Calculated properties

Crystal; Symmetry; Case; Theory; Result; measured
tetragonal Na3BiS4; I-42m; on the lattice of Ag3BiS4; DFT-r2SCAN; lowest optical phonon frequency at Γ (imaginary shown as negative) -46.10 cm-1; -
trigonal CaVZnF6; P312; -; DFT-PBEsol; lowest optical phonon frequency at Γ (imaginary shown as negative) 111.3 cm-1; -
tetragonal Ba2GaO3Br; P4/nmm; -; r²SCAN+D3(BJ); "lowest optical phonon frequency at Γ (imaginary shown as negative) 37.46 cm-1; average electronic part of the relative permittivity 4.034; n∞ (orientational average) 2.009; optical anisotropy Δn (ne − no) -0.058"; -
orthorhombic W5Ag; Cmmm; +1% biaxial strain in the (001) plane; EAM (force field); lowest optical phonon frequency at Γ (imaginary shown as negative) 113.9 cm-1; -
rhombohedral ZnHOF; R3m; started as R3m; DFT-r2SCAN; "lowest optical phonon frequency at Γ (imaginary shown as negative) 163.7 cm-1; average electronic part of the relative permittivity 2.576; n∞ (orientational average) 1.605; optical anisotropy Δn (ne − no) -0.066"; -
hexagonal aluminium monosulfide (AlS); P63/mmc; at 6 GPa; r²SCAN+D3(BJ); lowest optical phonon frequency at Γ (imaginary shown as negative) 54.89 cm-1; -
orthorhombic In3BP4; Amm2; -; DFT-PBEsol; lowest optical phonon frequency at Γ (imaginary shown as negative) 38.65 cm-1; -
hexagonal Ca2AgCuP2; P-6m2; -; DFT-PBEsol; lowest optical phonon frequency at Γ (imaginary shown as negative) 68.01 cm-1; -
In3GaSbAs3; Amm2; +2.4% biaxial strain in the (100) plane; DFT-r2SCAN; lowest optical phonon frequency at Γ (imaginary shown as negative) 45.65 cm-1; -
tetragonal FePt4; I4/m; -; DFT-PBEsol; lowest optical phonon frequency at Γ (imaginary shown as negative) 101.4 cm-1; -
hexagonal ScAl2N3; P-6m2; -0.75% uniaxial strain along [1-100]; DFT-PBEsol; lowest optical phonon frequency at Γ (imaginary shown as negative) 155.8 cm-1; -
rhombohedral KRb2InCl6; R-3; -; DFT-PBEsol; "lowest optical phonon frequency at Γ (imaginary shown as negative) 40.84 cm-1; average electronic part of the relative permittivity 2.670; n∞ (orientational average) 1.634; optical anisotropy Δn (ne − no) 0.012"; -
trigonal RbLiTeF6; P312; -; DFT-PBEsol; "lowest optical phonon frequency at Γ (imaginary shown as negative) -87.40 cm-1; average electronic part of the relative permittivity 2.224; n∞ (orientational average) 1.491; optical anisotropy Δn (ne − no) -0.047"; -
rhombohedral ordered Ga0.5In0.5Bi; R3m; -; DFT-r2SCAN; lowest optical phonon frequency at Γ (imaginary shown as negative) 26.95 cm-1; -
trigonal NbWSSe3; P3m1; -1.6% biaxial strain in the (0001) plane; rVV10; lowest optical phonon frequency at Γ (imaginary shown as negative) 21.63 cm-1; -
4H-Ge; P63/mmc; -1.6% uniaxial strain along [11-20]; GFN1-xTB (tight binding); lowest optical phonon frequency at Γ (imaginary shown as negative) 40.98 cm-1; -
monoclinic ordered Cs1.5Rb0.5AuP; Pm; +3% biaxial strain in the (001) plane; DFT-r2SCAN; lowest optical phonon frequency at Γ (imaginary shown as negative) 17.33 cm-1; -
monoclinic zinc tantalate (ZnTa2O6); C2/m; on the lattice of CdTa2O6; DFT-r2SCAN; "lowest optical phonon frequency at Γ (imaginary shown as negative) -119.5 cm-1; average electronic part of the relative permittivity 4.143; n∞ (orientational average) 2.035"; -
tetragonal Ga6P2As3Sb; P-4m2; +3% biaxial strain in the (001) plane; DFT-PBEsol; lowest optical phonon frequency at Γ (imaginary shown as negative) 47.93 cm-1; -
tetragonal NbRh2Zn; I4/mmm; -; DFT-HSE06; lowest optical phonon frequency at Γ (imaginary shown as negative) 153.1 cm-1; -
orthorhombic LaLuAg2Cu2Zn6; Imm2; +1.6% biaxial strain in the (010) plane; DFT-PBEsol; lowest optical phonon frequency at Γ (imaginary shown as negative) 49.28 cm-1; -
trigonal MgHg5S2Te4; P3m1; -; MACE-MPA-0 (machine-learned potential); lowest optical phonon frequency at Γ (imaginary shown as negative) 15.02 cm-1; -
monoclinic AuSbS2; Pm; -; HSE06+D3; lowest optical phonon frequency at Γ (imaginary shown as negative) 63.35 cm-1; -
magnesium metagermanate ilmenite; -; +1% uniaxial strain along [0001]; DFT-r2SCAN; "lowest optical phonon frequency at Γ (imaginary shown as negative) 203.8 cm-1; mean phonon thermal conductivity κph at a temperature of 300 K 16.39 W m-1 K-1; κL (⊥ c, 300 K) 17.71 W m-1 K-1; c-axis lattice thermal conductivity at 300 K 13.75 W m-1 K-1; mean κ_lat of the monoisotopic crystal at T = 300 K 16.84 W m-1 K-1"; -
GeSiC; P3m1; at 9 GPa; DFT-r2SCAN; lowest optical phonon frequency at Γ (imaginary shown as negative) 85.83 cm-1; -
MnRhPtIn; F-43m; -; DFT-HSE06; lowest optical phonon frequency at Γ (imaginary shown as negative) 133.1 cm-1; -
orthorhombic Ga2SeTe2; Imm2; +3% biaxial strain in the (001) plane; DFT-r2SCAN; "lowest optical phonon frequency at Γ (imaginary shown as negative) 50.16 cm-1; average electronic part of the relative permittivity 8.188; n∞ (orientational average) 2.861"; -
tetragonal CaAl2Se4; I-42m; -; DFT-PBEsol; lowest optical phonon frequency at Γ (imaginary shown as negative) 69.86 cm-1; -
CuAu-I Ga0.5Al0.5As; -; at 2 GPa; DFT-PBEsol; "lowest optical phonon frequency at Γ (imaginary shown as negative) 78.11 cm-1; mean phonon thermal conductivity κph at a temperature of 300 K 38.41 W m-1 K-1; κL (⊥ c, 300 K) 39.16 W m-1 K-1; mean κ_lat of the monoisotopic crystal at T = 300 K 38.90 W m-1 K-1"; Ga0.5Al0.5As (alloy, F-43m) at ambient pressure: thermal conductivity 11 W/(m K) (alloy)
hexagonal RbY2TlTe4; P-6m2; -; PET-OMat-S (machine-learned potential); "lowest optical phonon frequency at Γ (imaginary shown as negative) 27.82 cm-1; mean phonon thermal conductivity κph at a temperature of 300 K 0.914 W m-1 K-1; κL (⊥ c, 300 K) 1.148 W m-1 K-1; c-axis lattice thermal conductivity at 300 K 0.446 W m-1 K-1; mean κ_lat of the monoisotopic crystal at T = 300 K 0.916 W m-1 K-1"; -
hcp elemental iron; P63/mmc; +0.75% biaxial strain in the (11-20) plane; DFT-HSE06; lowest optical phonon frequency at Γ (imaginary shown as negative) 255.4 cm-1; -
rhombohedral CoPt3; R-3m; -; DFT-r2SCAN; lowest optical phonon frequency at Γ (imaginary shown as negative) 49.65 cm-1; -